[ωB97M-V//r²SCAN+rVV10] AlMe2Cl adsorbed on amorphous SiO2 with 4.1 OH per nm², coverage 0.69 per nm², intact (remark: the same calculation in r2SCAN+rVV10 missed its lab check; one small patch, and a learned potential made the glass; the surface is metastable, as it has a lower form): adsorption energy relative to half a free dimethylaluminum chloride molecule, [AlMe2Cl]2 = -0.82 eV
[ωB97M-V//r²SCAN+rVV10] unpassivated clean GaN(101̄0) surface, reaction GaH(g) → GaH* (adsorption of a growth species), 1.32 nm² surface cell (remark: not checked against measurements): energy of adsorption (negative when energetically favourable) = -2.39 eV